Simulation summary

tetragonal Rh3CuAl4 (space group P4/mmm) was studied in the RPA on formation and cohesion (on r²SCAN's orbitals), where its compound formation energy from RPA total energies equals -0.88 eV atom⁻¹ and its RPA cohesive energy equals 5.01 eV atom⁻¹.
Within the RPA on formation and cohesion (on r²SCAN's orbitals), Sb(TeO3)Cl (space group R32) is found to have a compound formation energy from RPA total energies of -1.12 eV atom⁻¹ and a RPA cohesive energy of 3.37 eV atom⁻¹.
monoclinic Zr4PtSi4 (space group C2/m) was studied in the RPA on formation and cohesion (on r²SCAN's orbitals) (remark: from hcp Zr), where its compound formation energy from RPA total energies equals -1.00 eV atom⁻¹.
tetragonal Be3As2 (space group I-42d) was studied in the RPA on formation and cohesion (on r²SCAN's orbitals), where its compound formation energy from RPA total energies equals -0.20 eV atom⁻¹ and its RPA cohesive energy equals 3.25 eV atom⁻¹.
B4O5S (space group C2) was studied in the RPA on formation and cohesion (on r²SCAN's orbitals), where its compound formation energy from RPA total energies equals -2.18 eV atom⁻¹ and its RPA cohesive energy equals 5.91 eV atom⁻¹.
Within the RPA on formation and cohesion (on r²SCAN's orbitals), orthorhombic CuAuGe (space group Pnma) is found to have a compound formation energy from RPA total energies of 0.05 eV atom⁻¹ and a RPA cohesive energy of 3.42 eV atom⁻¹.
Within the RPA on formation and cohesion (on r²SCAN's orbitals), hexagonal Ti3N (space group P6322) (remark: from hcp Ti) is found to have a compound formation energy from RPA total energies of -0.97 eV atom⁻¹.
Within the RPA on formation and cohesion (on r²SCAN's orbitals), Al2CO (space group Pna21) is found to have a compound formation energy from RPA total energies of -1.52 eV atom⁻¹ and a RPA cohesive energy of 5.52 eV atom⁻¹.
Within the RPA on formation and cohesion (on r²SCAN's orbitals), orthorhombic ScPdB (space group Pmmm) is found to have a compound formation energy from RPA total energies of -0.81 eV atom⁻¹ and a RPA cohesive energy of 5.18 eV atom⁻¹.
hexagonal Zr5Pt3C (space group P63/mcm) was studied in the RPA on formation and cohesion (on r²SCAN's orbitals) (remark: from hcp Zr), where its compound formation energy from RPA total energies equals -0.95 eV atom⁻¹.
rhombohedral NbVC2 (space group R-3m) was studied in the RPA on formation and cohesion (on r²SCAN's orbitals), where its compound formation energy from RPA total energies equals -0.55 eV atom⁻¹.
monoclinic Pd7In5 (space group C2/m) was studied in the RPA on formation and cohesion (on r²SCAN's orbitals) (remark: from fcc In), where its compound formation energy from RPA total energies equals -0.59 eV atom⁻¹.
orthorhombic Ba2LaSc2AlO8 (space group Pmc21) was studied in the RPA on formation and cohesion (on r²SCAN's orbitals), where its compound formation energy from RPA total energies equals -3.53 eV atom⁻¹.
Measurements on InF3 (R-3c) find a formation enthalpy of -1189 kJ/mol. rhombohedral InF3 (space group R-3c) was studied in the RPA on formation and cohesion (on r²SCAN's orbitals) (remark: from fcc In), where its compound formation energy from RPA total energies equals -2.69 eV atom⁻¹.
orthorhombic HfPtCu (space group Cmcm) was studied in the RPA on formation and cohesion (on r²SCAN's orbitals), where its compound formation energy from RPA total energies equals -0.78 eV atom⁻¹ and its RPA cohesive energy equals 5.85 eV atom⁻¹.
B6S (space group R-3m) was studied in the RPA on formation and cohesion (on r²SCAN's orbitals), where its compound formation energy from RPA total energies equals -0.29 eV atom⁻¹ and its RPA cohesive energy equals 5.47 eV atom⁻¹.
Cs2C2 (space group P-62m) was studied in the RPA on formation and cohesion (on r²SCAN's orbitals), where its compound formation energy from RPA total energies equals 0.09 eV atom⁻¹.
InVF6 (space group R-3) was studied in the RPA on formation and cohesion (on r²SCAN's orbitals) (remark: from fcc In), where its compound formation energy from RPA total energies equals -2.87 eV atom⁻¹.
Within the RPA on formation and cohesion (on r²SCAN's orbitals), tetragonal SrTiF6 (space group I4/m) (remark: from hcp Ti) is found to have a compound formation energy from RPA total energies of -3.74 eV atom⁻¹.
tetragonal TiWN2 (space group P4/mmm) was studied in the RPA on formation and cohesion (on r²SCAN's orbitals) (remark: from hcp Ti), where its compound formation energy from RPA total energies equals -0.80 eV atom⁻¹.
As measured, CaTe (Fm-3m) has a formation enthalpy of -63 kcal/mol and a cohesive energy of 662 kJ/mol (heats of formation). Within the RPA on formation and cohesion (on r²SCAN's orbitals), rock-salt CaTe (space group Fm-3m) is found to have a compound formation energy from RPA total energies of -1.89 eV atom⁻¹ and a RPA cohesive energy of 3.77 eV atom⁻¹.
orthorhombic perovskite ScAlO3 was studied in the RPA on formation and cohesion (on r²SCAN's orbitals), where its compound formation energy from RPA total energies equals -3.62 eV atom⁻¹ and its RPA cohesive energy equals 6.53 eV atom⁻¹.
Within the RPA on formation and cohesion (on r²SCAN's orbitals), MgB2C2 (space group Pnnm) is found to have a compound formation energy from RPA total energies of -0.25 eV atom⁻¹ and a RPA cohesive energy of 5.60 eV atom⁻¹.
ReIr (space group Pmma) was studied in the RPA on formation and cohesion (on r²SCAN's orbitals), where its compound formation energy from RPA total energies equals -0.32 eV atom⁻¹ and its RPA cohesive energy equals 7.88 eV atom⁻¹.
Within the RPA on formation and cohesion (on r²SCAN's orbitals), Pd3Te2 (space group R32) is found to have a compound formation energy from RPA total energies of -0.37 eV atom⁻¹ and a RPA cohesive energy of 3.40 eV atom⁻¹.
Within the RPA on formation and cohesion (on r²SCAN's orbitals), tetragonal TiW4Si3 (space group I4/mcm) (remark: from hcp Ti) is found to have a compound formation energy from RPA total energies of -0.26 eV atom⁻¹.
Within the RPA on formation and cohesion (on r²SCAN's orbitals), hexagonal YNiSi (space group P-6m2) is found to have a compound formation energy from RPA total energies of -0.78 eV atom⁻¹ and a RPA cohesive energy of 5.11 eV atom⁻¹.
Within the RPA on formation and cohesion (on r²SCAN's orbitals), orthorhombic La2GaP (space group Cmcm) is found to have a compound formation energy from RPA total energies of -1.14 eV atom⁻¹.
Within the RPA on formation and cohesion (on r²SCAN's orbitals), orthorhombic Li2B3O4N (space group Cmc21) is found to have a compound formation energy from RPA total energies of -2.28 eV atom⁻¹ and a RPA cohesive energy of 5.71 eV atom⁻¹.
La5Rh3Se2 (space group Cmmm) was studied in the RPA on formation and cohesion (on r²SCAN's orbitals), where its compound formation energy from RPA total energies equals -1.12 eV atom⁻¹.
Within the RPA on formation and cohesion (on r²SCAN's orbitals), tetragonal Sr2ScO3Cl (space group P4/nmm) is found to have a compound formation energy from RPA total energies of -3.34 eV atom⁻¹ and a RPA cohesive energy of 5.56 eV atom⁻¹.
rhombohedral Ba6SrBr14 (space group R-3) was studied in the RPA on formation and cohesion (on r²SCAN's orbitals), where its compound formation energy from RPA total energies equals -2.54 eV atom⁻¹ and its RPA cohesive energy equals 3.91 eV atom⁻¹.